Simulation summary

We ran r2SCAN+rVV10 with HSE06 band edges on InAs (100) grown on RuP₂ (101) and found that its valence band lineup (InAs measured from RuP₂) is 0.0455 eV and its conduction band lineup (InAs measured from RuP₂) is -0.710 eV.
When PrPt₂ (111) on Cu (111), coincidence cell 3 is calculated with r2SCAN+rVV10, the work of separation per unit area is 2.85 J/m^2, the minimum atom–atom distance between film and substrate is 2.43 angstrom and the contact potential difference Φ(PrPt₂) − Φ(Cu) is -0.933 eV.
When I4/mmm Th2N2Te(101) on Fm-3m NaCl(100), fit 2 is calculated with r2SCAN+rVV10, the work of separation per unit area is 0.605 J/m^2, the minimum atom–atom distance between film and substrate is 2.40 angstrom and the interfacial dipole energy is -0.761 eV.
We ran r2SCAN+rVV10 with HSE06 band edges on the Ni (111)–NaTaO₃ (001) (orthorhombic perovskite structure) interface and found that its n-type SBH is 0.390 eV.
We ran r2SCAN+rVV10 on the MoSeTe/InSe vdW heterojunction and found that its interfacial binding energy (E_b) is 14.1 meV/Å^2, its interlayer spacing is 3.75 angstrom and its interface dipole potential step is -0.0780 eV.
We ran DFT (r2SCAN) on Ruddlesden–Popper Ba₃O₇Sn₂ and found that its total magnetic moment per atom is 0.0 μB/atom.
We ran r2SCAN+rVV10 on B₆As (101̄1) on CdZnTe₂ (100) [zincblende (110)], coincidence cell 2 and found that its work of separation per unit area is 1.27 J/m^2, its minimum atom–atom distance between film and substrate is 2.03 angstrom and its interfacial dipole energy is 1.18 eV.
We ran r2SCAN+rVV10 with HSE06 band edges on the GaS/BiITe vdW heterojunction (remark: this method failed a lab check: barrier for holes) and found that its valence band lineup (BiITe measured from GaS) is 1.04 eV.